Computed values

PBEsol predicts that a Cu substitutional on Ag in HfPd6Ag intermetallic (P4/mmm, #123) (1 of 4 replaced) has a DOS within ~0.4 eV of EF of 0.809 states/eV per atom. PBEsol predicts that a neutral C self-interstitial in Ta2Nb3C2N3 (P3m1, #156) (40-site supercell) has a DOS within ~0.4 eV of EF of 0.295 states/eV per atom.